First-principles data

[PBEsol] RuAl12 in Im-3: VRH Poisson's ratio = 0.239, longitudinal sound velocity v_l (polycrystalline) = 7.384 km/s, v_t (polycrystal) = 4.325 km/s, Debye temperature (elastic) = 566.4 K
[BEEF-vdW] PdSn5 in Fmmm, Zn substituting for Pd, 1 in 4 (remark: doubtful: it includes the strain energy of another functional's geometry): ΔE_sub = 1.18 eV
[PBEsol] Fr2Se in Fm-3m: elastic tensor component C44 = 4.28 GPa, VRH Poisson's ratio = 0.326, longitudinal sound velocity v_l (polycrystalline) = 1.892 km/s, v_t (polycrystal) = 0.962 km/s, Debye temperature (elastic) = 87.15 K
[PBEsol] Mo3Pt2Cu3 in P-4m2, substitutional iridium impurity at the platinum site (next to 8 Cu and 4 Mo), 1 out of 8: N(E) within ~0.4 eV of E_F = 0.677 states/eV per atom